{"formula": "FeSnRuO6", "sg": "P4_2nm", "xc": "r²SCAN+U", "volume [A^3/atom]": 11.1}
{"formula": "fluorite-type PtSn2", "sg": "Fm-3m", "case": "600 K", "xc": "r²SCAN", "median mean free path Λ of thermal energy carriers [nm]": 4.2, "median group velocity vg of the heat carriers [km/s]": 1.6, "median phonon lifetime (heat-carrying modes) [ps]": 2.7}
{"formula": "La2EuS4", "sg": "I-42d", "xc": "r²SCAN", "average vibrational frequency of the lanthanum atoms [cm⁻¹]": 109, "average vibrational frequency of the europium atoms [cm⁻¹]": 91, "average vibrational frequency of the sulfur atoms [cm⁻¹]": 211}
{"formula": "CaLa2PtO6", "sg": "P2_1/c", "case": "600 K", "xc": "r²SCAN", "lattice thermal conductivity κL in the a direction [W/m·K]": 1.9, "lattice thermal conductivity along [010] [W/m·K]": 1.8, "κph ∥ c [W/m·K]": 1.9}
{"formula": "SrRu2Ge2", "sg": "I4/mmm", "xc": "r²SCAN", "bulk resistivity at room temperature [micro-ohm cm]": 28.0}
{"formula": "LiGaS2", "sg": "Pna2_1", "case": "hole transport", "xc": "r²SCAN with spin–orbit coupling", "Seebeck coefficient at 300 K and a carrier concentration of 1e+18 cm⁻³ [μV/K]": 532, "Seebeck coefficient at 300 K and a carrier concentration of 1e+19 cm⁻³ [μV/K]": 337, "Seebeck coefficient at 300 K and a carrier concentration of 1e+20 cm⁻³ [μV/K]": 170, "Seebeck coefficient at 300 K and a carrier concentration of 1e+21 cm⁻³ [μV/K]": 69}
{"formula": "CdGeN2", "sg": "I-42d", "xc": "r²SCAN", "low-frequency dielectric constant": 11.7}
{"formula": "CaHAsO4·2H2O", "sg": "Cc", "case": "electron carriers", "xc": "HSE06 with spin–orbit coupling", "highest power factor normalised by the relaxation time at 300 K [×10¹⁰ W/(m K² s)]": 3.0, "highest power factor normalised by the relaxation time at 600 K [×10¹⁰ W/(m K² s)]": 8.2, "highest power factor normalised by the relaxation time at 900 K [×10¹⁰ W/(m K² s)]": 15}